[r²SCAN+rVV10] Rb3Np3ZrSe8 (rubidium neptunium zirconium selenide) in R-3m, No. 166: volume = 32.8 Å³/atom
[r²SCAN] TlRa2Cu2CmO7 in Pmm2, No. 25: computed least direct gap = 0.27 eV